Li single atom + V_Se(top) in free-standing 1H-WSe2 monolayer (TS for passing through the sheet) was studied in r2SCAN+rVV10 (remark: the path crosses beside the opening), where its deformation energy of the sheet equals 1.93 eV.